Simulation summary

formula & symmetry & case & functional & remark & result & experiment \\
\hline
rhombohedral In$_2$CO & R3m & Va$_{In}$ (q = 0) defect (next to 1 C and 3 O), 28-atom cell, from the pure elements & vdW-DF-cx & doubtful: it includes the strain energy of another functional's geometry & formation energy E$_f$ 2.06 eV & - \\
GaAs & - & (110) facet, 4.1 Å film & HSE06@PBE & - & E$_{vac}$ − E$_{VBM}$ 5.62 eV & ionisation energy = 5.5 eV (zinc blende, single crystal, (110) face, cleaved in UHV) \\